Calculated properties

- adsorbate-free Mo(110), C atom (bonded to 2 O and C, and to Mo of the surface) of intact adsorbed acetic acid, 0.89 nm⁻² coverage: RPBE ΔSCF on r²SCAN+rVV10 geometries (remark: not checked against measurements) C 1s binding energy shift with respect to C bound to 2 O and another C in gaseous AcOH (adsorbate-free surface's work function added) -3.97 eV
- clean GaN(10-10), C atom (in C2H5S; bonded to 3 H and C) of reacted EtSH (split into C2H5S (on Ga) and H (on N)), 1.01 nm⁻² coverage: HSE06 ΔSCF on r²SCAN+rVV10 geometries (remark: not checked against measurements; other products may be lower) C 1s BE shift referenced to C with 3 H and one C as bonded neighbours in ethanethiol vapour -1.35 eV